rhodium nickel phosphide RhNiP in P4/nmm, (100) facet, 6.9 Å thick by HISS => DOS near E_F (about ±0.2 eV) 0.278 states/eV per atom
MnS2O6F2 in P-3 by LDA+U => volume 13 Å^3/atom
TiW4 in I4/m, (110) surface, 5.0 Å film by MS-PBEl (remark: doubtful: it includes the strain energy of another functional's geometry) => E_surf 4.0 J m⁻²
WSi4C5 in P3m1, Ge incorporated on the Si sublattice (site 2 of 4), substitution level 1/16 by DFT-r2SCAN => substitutional energy 1.4 eV
lanthanum platinum gold silicide LaPtAuSi2 in P4/nmm, (100) facet, 10.8 Å thick by DFT-PBEsol => vacuum work function 4.2 eV
LiRbTeCl6 in P312 by DFT-HSE06 => volume 32 Å^3/atom
HgZnS2 in R3m, neutral S vacancy (next to 1 Hg and 3 Zn), 28-atom cell, from the pure elements by DFT-HSE06 (remark: doubtful: two programs disagree under PBEsol) => formation enthalpy 2.1 eV
CrPdP, (10-10) film, about 11 Å thick, with W for the outermost Cr by PBEsol+DMFT => largest persistent d-electron local moment in the paramagnet 3.317 μB, max. instantaneous d moment 3.581 μB
CsCuZrSe3 in Cmcm, Br substituting for Se (6-fold site), 1 in 18 by DFT-PBEsol (remark: doubtful) => substitutional energy -0.1 eV
intermetallic La2Ir3Hg in R-3m by r2SCAN+SOC => DOS near E_F (about ±0.4 eV) 0.708 states/eV per atom
intermetallic Fe7Co in I4/mmm, (100) facet, 9.9 Å thick by DFT-HSE06 (remark: doubtful: it includes the strain energy of another functional's geometry) => E_surf 2.2 J m⁻²
intermetallic CoCuSn2 in P-6m2, (11-20) facet, 10.0 Å thick by DFT-r2SCAN (remark: doubtful) => E_surf 1.0 J m⁻²